In6GaP4As3 (Cm), Ge substituting for As (next to 4 In), 1 in 9 / DFT (LDA) (remark: doubtful: it includes the strain energy of another functional's geometry) / energy of substitution 1.2 eV
ordered Hg$_{0.5}$Zn$_{0.5}$S (Pna2$_1$), S-site Cl ($\mathrm{Cl_{S}}$) (site 1 of 2), 1/16 substitution / MACE-MPA-0 (machine-learned potential) / energy of substitution -0.5 eV
HfZr4CN4 (I4mm), Nb substituting for Zr (site 3 of 4), 1 in 20 / MACE-MPA-0 (machine-learned potential) / energy of substitution 1.4 eV
MgBiO3 (R3), Lu substituting for Mg (site 2 of 2), 1 in 8 / PET-OMat-S (machine-learned potential) / energy of substitution -3.3 eV
ordered Cd$_{0.5}$Hg$_{0.5}$Se$_{0.75}$Te$_{0.25}$ (P3m1), Se-site Sb ($\mathrm{Sb_{Se}}$) (next to 1 Cd and 3 Hg), 1/12 substitution / DFT-HSE06 / energy of substitution 1.7 eV
Y$_2$GaTe (yttrium gallium telluride) (R-3m), Y-site Sc ($\mathrm{Sc_{Y}}$), 1/14 substitution / DFT-PBEsol / energy of substitution 0.4 eV
Ga$_3$As$_2$Sb (P31m), As-site Te ($\mathrm{Te_{As}}$) (site 2 of 2), 1/12 substitution / DFT-HSE06 (remark: doubtful) / energy of substitution 1.0 eV
YCu$_2$BiO$_2$Se$_2$ (P4mm), Se-site S ($\mathrm{S_{Se}}$) (site 1 of 2), 1/8 substitution / N12 / energy of substitution -0.1 eV
Hf$_3$Zr$_3$CN$_5$ (Pmm2), N-site As ($\mathrm{As_{N}}$) (site 3 of 5), 1/10 substitution / SevenNet-l3i5 (machine-learned potential) / energy of substitution 3.6 eV
yttrium oxychloride (YOCl) (R-3m), Cl-site Br ($\mathrm{Br_{Cl}}$), 1/8 substitution / HSE06+D3(BJ) (remark: doubtful: it includes the strain energy of another functional's geometry) / energy of substitution 0.4 eV
Pd$_3$As (palladium arsenide) (P1), As-site Pb ($\mathrm{Pb_{As}}$), 1/8 substitution / r2SCAN+SOC (remark: doubtful: it includes the strain energy of another functional's geometry) / energy of substitution 1.0 eV
Nb-V-Ru compound Nb$_4$VRu (P4/mmm), Ru-site Pt ($\mathrm{Pt_{Ru}}$), 1/4 substitution / AM05 (remark: doubtful: it includes the strain energy of another functional's geometry) / energy of substitution -0.1 eV
tantalum disilicide (TaSi$_2$) (P3$_1$12), Si-site Ti ($\mathrm{Ti_{Si}}$), 1/18 substitution / OFR2 (remark: doubtful: it includes the strain energy of another functional's geometry) / energy of substitution 0.8 eV
CdZn$_5$Se$_3$Te$_3$ (Cm), Zn-site Au ($\mathrm{Au_{Zn}}$) (site 3 of 5), 1/15 substitution / rSCAN (remark: doubtful: it includes the strain energy of another functional's geometry) / energy of substitution 2.2 eV
TiPt6Sn (P4/mmm), Al substituting for Sn, 1 in 4 / r2SCAN+SOC (remark: doubtful: it includes the strain energy of another functional's geometry) / energy of substitution -1.5 eV
Ca-Mg-Sc compound CaMg$_5$Sc$_4$ (P4/mmm), Sc-site Lu ($\mathrm{Lu_{Sc}}$) (next to 8 Mg and 6 Sc), 1/16 substitution / DFT (LDA) (remark: doubtful: it includes the strain energy of another functional's geometry) / energy of substitution 0.1 eV
Ir-Rh-Co-Al compound IrRhCoAl$_3$ (P4mm), Ir-site Pt ($\mathrm{Pt_{Ir}}$), 1/4 substitution / BLYP (remark: doubtful: it includes the strain energy of another functional's geometry) / energy of substitution 0.3 eV
La-Au-Ag compound La$_3$Au$_2$Ag$_3$ (P31m), Au-site Cu ($\mathrm{Cu_{Au}}$), 1/6 substitution / DFT-HSE06 (remark: doubtful: it includes the strain energy of another functional's geometry) / energy of substitution 1.2 eV
SnSb2Te4 (R-3m), Pb substituting for Sn, 1 in 4 / r2SCAN+rVV10+SOC (remark: doubtful: it includes the strain energy of another functional's geometry) / energy of substitution -0.2 eV
Cd3SbBr3 (Pm), Hg substituting for Cd (site 1 of 3), 1 in 12 / DFT-PBEsol / energy of substitution 0.4 eV
NaBeAs (sodium beryllium arsenide) (P6$_3$/mmc), Na-site Pb ($\mathrm{Pb_{Na}}$), 1/8 substitution / DFT-PBEsol / energy of substitution 1.7 eV
yttrium pentaphosphide (YP$_5$) (P2$_1$/m), Y-site Sr ($\mathrm{Sr_{Y}}$), 1/6 substitution / WC (remark: doubtful: it includes the strain energy of another functional's geometry) / energy of substitution 1.3 eV
Cu2C3S3 (P-1), Ge substituting for C (site 3 of 3), 1 in 12 / DFT-r2SCAN / energy of substitution 2.3 eV
chalcopyrite copper indium diselenide, Cu-site Ag ($\mathrm{Ag_{Cu}}$), 1/10 substitution / DFT-PBEsol / energy of substitution 0.2 eV
Sr$_2$TiPtO$_6$ (strontium titanium platinum oxide) (I4/m), Pt-site Bi ($\mathrm{Bi_{Pt}}$), 1/4 substitution / vdW-DF2 (remark: doubtful: it includes the strain energy of another functional's geometry) / energy of substitution -0.4 eV
Al$_6$AsP$_5$ (Cm), P-site S ($\mathrm{S_{P}}$) (site 2 of 3), 1/15 substitution / DFT-PBEsol (remark: doubtful) / energy of substitution 0.0 eV
sulphotsumoite (Bi$_3$Te$_2$S), Bi-site Co ($\mathrm{Co_{Bi}}$) (next to 6 Te), 1/18 substitution / r2SCAN+rVV10 (remark: doubtful) / energy of substitution 1.5 eV
Mg-Zn-Al compound MgZn$_2$Al$_2$ (I4/mmm), Zn-site Ni ($\mathrm{Ni_{Zn}}$), 1/10 substitution / AM05 (remark: doubtful: it includes the strain energy of another functional's geometry) / energy of substitution -0.7 eV
Y$_2$RhSi$_3$ (yttrium rhodium silicide) (P6$_3$/mmc), Y-site Ca ($\mathrm{Ca_{Y}}$) (next to 12 Si), 1/8 substitution / PET-MAD-S 1.6 (machine-learned potential) / energy of substitution 1.0 eV
Ag2CO3 (P21/m), Zn substituting for C, 1 in 6 / DFT-PBEsol / energy of substitution 2.6 eV
ruthenium(IV) oxide (RuO$_2$) (Pa-3), O-site S ($\mathrm{S_{O}}$), 1/32 substitution / DFT-r2SCAN / energy of substitution 2.6 eV
Ca3Ir2Si4 (C2/m), Na substituting for Ca (8-fold site), 1 in 9 / PET-OMAD-S (machine-learned potential) / energy of substitution 1.4 eV